Simulation summary

LDA predicts that Sc2GeTe (space group R-3m) has a density of states within about 0.4 eV of the Fermi level of 0.252 states/eV per atom.
OFR2 gives TiW2NbO8 (space group Cmm2) a density of states within about 0.4 eV of the Fermi level of 0.333 states/eV per atom.
PBEsol predicts that the Pb_Ga defect (site 2 of 2) in GaAlB2N4 (space group P3m1) (12.5% Pb substitution) has a net spin moment of the cell of 0.997 μB and a largest spin moment on one atom of 0.269 μB.
rigid-ion Morse (force field) gives the (100) facet of BaSr2O3 (space group Immm) (7.4 Å thick layer) a surface energy of 1.04 J/m2.
optPBE-vdW gives the Se_Zn defect in LiNbO3-type ZnGeO3 (1/8 substitution) a calculated widest gap near the Fermi level of 1.873 eV and a calculated gap between filled and empty levels of 0.068 eV.
r2SCAN gives the neutral Hf_Ta defect in HfZrTaSi6 (space group P2) (supercell of 36 atoms) a density of states within about 0.4 eV of the Fermi level of 0.284 states/eV per atom.
r2SCAN predicts that a slab model of the (101) surface of Ru2PtAl3 (t_film ≈ 11 Å, surface ∥ parent {310}_cubic, outermost Al → Si) has a work function of 4.27 eV.
LDA predicts that ZrIrCo4 (space group F-43m) has a density of states within about 0.4 eV of the Fermi level of 1.361 states/eV per atom, a spin polarisation near the Fermi level of -51.24 % and a largest spin moment on one atom of 1.371 μB.
PBEsol+U gives Ba2UNiO6 (space group Fm-3m) a volume of 14.1 Å³/atom.
SevenNet-l3i5 (machine-learned potential) predicts that SrPt2Zn4 (space group P42/mnm) has a formation energy of -0.57 eV/atom.
SevenNet-0 (machine-learned potential) predicts that Cu3AgIn4Te8 (space group Cm) has a formation energy of -0.26 eV/atom.
r2SCAN predicts that the Pt_Pd defect in SrPdIn (space group Pnma) (1/8 substitution) has a lattice constant a of 7.613 Å, a lattice constant b of 4.590 Å, a lattice constant c of 8.534 Å, a mean distance from the doped site to its 9 nearest neighbours of 3.057 Å and a change in volume per atom of -0.222 %.